First-principles data

Task: estimate the r2SCAN+rVV10 on rev-vdW-DF2 geometries result for an ordered monolayer of the thiol C2H6S (R-SH → RS* + H*, R = ethyl, H* on a surface anion) on clean AlN(10-10) (molecules packed at 3.24 per nm², 1 to a cell) (remark: this kind of calculation missed its lab check; such changes were mostly too negative).
Answer: surface-dipole contribution to the work function change on coating (vacuum-level step, no band bending) -0.86 eV

Q: What does r2SCAN+rVV10 on rev-vdW-DF2 geometries give for an ordered monolayer of the phosphonic acid C4H11O3P (R-PO(OH)2 → RPO3H* + ½ H2, R = butyl) on bare (110)-oriented copper surface (molecules packed at 3.19 per nm², 2 to a cell) (remark: this kind of calculation missed its lab check; such changes were mostly too negative; a thicker slab binds a little more weakly)?
A: The overlayer-induced change in work function ΔW is -0.94 eV.

Task: estimate the rev-vdW-DF2 result for an ordered monolayer of the phosphonic acid C11H25O3P (R-PO(OH)2 → RPO3H* + ½ H2, R = undecyl) on bare (111)-oriented gold surface (molecules packed at 3.43 per nm², 1 to a cell) (remark: this kind of calculation missed its lab check; such changes were mostly too negative; without the herringbone reconstruction).
Answer: overlayer-induced change in work function ΔW -0.75 eV

Q: What does rev-vdW-DF2 give for an ordered monolayer of the sulfonic acid C10H5F17O3S (R-SO3H → RSO3* + H*, R = 1H,1H,2H,2H-perfluorodecyl, H* on a surface anion) on clean TiO2 anatase (101) (molecules packed at 2.07 per nm², 2 to a cell) (remark: this kind of calculation missed its lab check; such changes were mostly too negative)?
A: The surface-dipole contribution to the work function change on coating (vacuum-level step, no band bending) is 0.18 eV.

Task: estimate the rev-vdW-DF2 result for an ordered monolayer of the sulfonic acid C6H6O3S (R-SO3H → RSO3* + ½ H2, R = phenyl) on bare (111)-oriented iridium surface (molecules packed at 3.93 per nm², 2 to a cell) (remark: this kind of calculation missed its lab check; such changes were mostly too negative).
Answer: overlayer-induced change in work function ΔW -3.19 eV

Q: What does rev-vdW-DF2 give for an ordered monolayer of the carboxylic acid C12H22O2 (R-COOH → RCOO* + H*, R = undec-10-enyl, H* on a surface anion) on bare rutile SnO2(110) (3.11 molecules per nm², 2 per cell) (remark: this kind of calculation missed its lab check; sensitive to the slab's thickness; such changes were mostly too negative)?
A: The surface-dipole contribution to the work function change on coating (vacuum-level step, no band bending) is -1.67 eV.

Q: What does optB88-vdW on rev-vdW-DF2 geometries give for an ordered monolayer of the thiol C2H6S (R-SH → RS* + ½ H2, R = ethyl) on bare NiAl(110) (4.33 molecules per nm², 1 per cell) (remark: this kind of calculation missed its lab check; such changes were mostly too negative; noisy by about 0.05 eV)?
A: The overlayer-induced change in work function ΔW is -1.18 eV.

Q: What does r2SCAN+rVV10 on rev-vdW-DF2 geometries give for an ordered monolayer of the sulfonic acid C4H10O3S (R-SO3H → RSO3* + ½ H2, R = butyl) on bare Al(111) (3.63 molecules per nm², 1 per cell) (remark: this kind of calculation missed its lab check; such changes were mostly too negative; a thicker slab binds a little more weakly)?
A: The overlayer-induced change in work function ΔW is -0.63 eV.

Q: What does optB88-vdW on rev-vdW-DF2 geometries give for an ordered monolayer of the thiol C10H5F17S (R-SH → RS* + H*, R = 1H,1H,2H,2H-perfluorodecyl, H* on a surface anion) on clean hexagonal La2O3(0001) (molecules packed at 2.99 per nm², 2 to a cell) (remark: this kind of calculation missed its lab check; such changes were mostly too negative; includes a rearrangement of the surface)?
A: The surface-dipole contribution to the work function change on coating (vacuum-level step, no band bending) is 1.19 eV.

Task: estimate the optB88-vdW on rev-vdW-DF2 geometries result for an ordered monolayer of the thiol C6H6S (R-SH → RS* + ½ H2, R = phenyl) on bare (111)-oriented rhodium surface (molecules packed at 4.02 per nm², 2 to a cell) (remark: this kind of calculation missed its lab check; such changes were mostly too negative; noisy by about 0.05 eV; a ring has leant over, and binds through its carbons).
Answer: overlayer-induced change in work function ΔW -1.86 eV

Q: What does optB88-vdW on rev-vdW-DF2 geometries give for an ordered monolayer of the amine C8H19N (R-NH2 → RNH2*, R = octyl) on bare WC(0001), ending in W (molecules packed at 4.55 per nm², 1 to a cell) (remark: this kind of calculation missed its lab check; such changes were mostly too negative; noisy by about 0.05 eV)?
A: The overlayer-induced change in work function ΔW is -2.80 eV.

Q: What does rev-vdW-DF2 give for an ordered monolayer of the amine C8H19N (R-NH2 → RNH2*, R = octyl) on clean GaN(10-10) (molecules packed at 2.43 per nm², 2 to a cell) (remark: this kind of calculation missed its lab check; such changes were mostly too negative; protons moved, so the layer isn't quite the equation's product)?
A: The surface-dipole contribution to the work function change on coating (vacuum-level step, no band bending) is -0.88 eV.

Task: estimate the rev-vdW-DF2 result for an ordered monolayer of the thiol C7H8S (R-SH → RS* + ½ H2, R = benzyl) on bare (111)-oriented platinum surface (molecules packed at 3.75 per nm², 1 to a cell) (remark: this kind of calculation missed its lab check; such changes were mostly too negative).
Answer: overlayer-induced change in work function ΔW -2.05 eV

Task: estimate the r2SCAN+rVV10 on rev-vdW-DF2 geometries result for an ordered monolayer of the alkyne C10H18 (R-C≡CH → RCC* + ½ H2, R = octyl) on bare (111)-oriented nickel surface (molecules packed at 3.85 per nm², 1 to a cell) (remark: this kind of calculation missed its lab check; such changes were mostly too negative).
Answer: overlayer-induced change in work function ΔW -1.29 eV

Q: What does r2SCAN+rVV10 on rev-vdW-DF2 geometries give for an ordered monolayer of the amine C4H11N (R-NH2 → RNH2*, R = butyl) on bare Ga2O3(010) in its β phase (molecules packed at 4.37 per nm², 3 to a cell) (remark: this kind of calculation missed its lab check; such changes were mostly too negative; includes a rearrangement of the surface)?
A: The surface-dipole contribution to the work function change on coating (vacuum-level step, no band bending) is -2.44 eV.

Q: What does BEEF-vdW on rev-vdW-DF2 geometries give for an ordered monolayer of the phosphonic acid C18H39O3P (R-PO(OH)2 → RPO3H* + H*, R = octadecyl, H* on a surface anion) on bare tetragonal SrTiO3(001), TiO2-ended (molecules packed at 4.95 per nm², 3 to a cell) (remark: this kind of calculation missed its lab check; such changes were mostly too negative)?
A: The surface-dipole contribution to the work function change on coating (vacuum-level step, no band bending) is -0.75 eV.

Q: What does BEEF-vdW on rev-vdW-DF2 geometries give for an ordered monolayer of the carboxylic acid C7HF5O2 (R-COOH → RCOO* + ½ H2, R = pentafluorophenyl) on bare (0001)-oriented cobalt surface (molecules packed at 3.17 per nm², 2 to a cell) (remark: this kind of calculation missed its lab check; such changes were mostly too negative)?
A: The overlayer-induced change in work function ΔW is 0.27 eV.

Task: estimate the rev-vdW-DF2 result for an ordered monolayer of the phosphonic acid C12H27O3P (R-PO(OH)2 → RPO3H* + H*, R = dodecyl, H* on a surface anion) on clean RuO2(110) (molecules packed at 5.1 per nm², 2 to a cell) (remark: this kind of calculation missed its lab check; r2SCAN+rVV10's magnetism here may be an artefact; such changes were mostly too negative; not every molecule is bonded to the surface; protons moved, so the layer isn't quite the equation's product; without spin, though the layer may be magnetic).
Answer: overlayer-induced change in work function ΔW -0.71 eV

Task: estimate the BEEF-vdW on rev-vdW-DF2 geometries result for an ordered monolayer of the silanetriol C12H28O3Si (O-H* + R-Si(OH)3 → O-Si(OH)2R* + H2O, R = dodecyl) on Si(111), with one OH on each top Si atom (3.13 molecules per nm², 2 per cell) (remark: this kind of calculation missed its lab check; such changes were mostly too negative; the silanes aren't cross-linked).
Answer: surface-dipole contribution to the work function change on coating (vacuum-level step, no band bending) 0.37 eV

Q: What does rev-vdW-DF2 give for an ordered monolayer of the aminosilane C22H49NSi (O-H* + R-SiMe2(NMe2) → O-SiMe2R* + HNMe2, R = octadecyl) on hydroxylated wurtzite ZnO(0001), with 5.6 bridging OH per nm² (molecules packed at 2.77 per nm², 1 to a cell) (remark: this kind of calculation missed its lab check; the polar slab has an unscreened field; such changes were mostly too negative)?
A: The surface-dipole contribution to the work function change on coating (vacuum-level step, no band bending) is 0.76 eV.

Q: What does rev-vdW-DF2 give for an ordered monolayer of the carboxylic acid C19H38O2 (R-COOH → RCOO* + ½ H2, R = octadecyl) on bare (0001)-oriented rhenium surface (molecules packed at 4.36 per nm², 2 to a cell) (remark: this kind of calculation missed its lab check; such changes were mostly too negative)?
A: The overlayer-induced change in work function ΔW is -1.70 eV.

Task: estimate the optB88-vdW on rev-vdW-DF2 geometries result for an ordered monolayer of the phosphonic acid C6H7O3P (R-PO(OH)2 → RPO3H* + ½ H2, R = phenyl) on bare (110)-oriented tantalum surface (molecules packed at 3.72 per nm², 2 to a cell) (remark: this kind of calculation missed its lab check; such changes were mostly too negative; noisy by about 0.05 eV; a ring has leant over, and binds through its carbons).
Answer: overlayer-induced change in work function ΔW -0.93 eV